First-principles data

formula; space group; theory; result
CePaTe4; Imm2; r2SCAN+rVV10; D(EF) with spin-orbit interaction 0.26 per eV per atom
TaV2Ru; F-43m; r²SCAN; "D(EF) with spin-orbit interaction 0.57 per eV per atom; cohesion energy calculated with SO coupling 6.01 eV/atom"
MgAgAu4; C2/m; r²SCAN; D(EF) with spin-orbit interaction 0.27 per eV per atom
TaNi2B4; Immm; r²SCAN; "D(EF) with spin-orbit interaction 0.38 per eV per atom; cohesion energy calculated with SO coupling 6.36 eV/atom"
Ba3Sn5; Fdd2; r²SCAN; D(EF) with spin-orbit interaction 0.30 per eV per atom
MgAg2Sn; P4/mmm; r²SCAN; D(EF) with spin-orbit interaction 0.32 per eV per atom
Ni2PtSn6; P-31m; r²SCAN; D(EF) with spin-orbit interaction 0.48 per eV per atom
La2ZrIr3Ge4; P-4m2; r²SCAN; D(EF) with spin-orbit interaction 0.56 per eV per atom
Rh9IrZn2; P4/mmm; r²SCAN; "D(EF) with spin-orbit interaction 1.02 per eV per atom; cohesion energy calculated with SO coupling 4.83 eV/atom"
BaOs4Sb12; Im-3; r²SCAN; D(EF) with spin-orbit interaction 0.65 per eV per atom
Ti3NiRhIrGa3; P-6; r²SCAN; D(EF) with spin-orbit interaction 0.20 per eV per atom
RhPtCuSn; F-43m; r²SCAN; D(EF) with spin-orbit interaction 0.68 per eV per atom
Zr2CBi; R-3m; r²SCAN; D(EF) with spin-orbit interaction 0.48 per eV per atom
TaVPt14; P4/mmm; r²SCAN; "D(EF) with spin-orbit interaction 0.95 per eV per atom; cohesion energy calculated with SO coupling 5.61 eV/atom"
Sr4Ir; I41/amd; r²SCAN; D(EF) with spin-orbit interaction 0.63 per eV per atom
Sr4AuBi2; R-3m; r2SCAN+rVV10; D(EF) with spin-orbit interaction 0.58 per eV per atom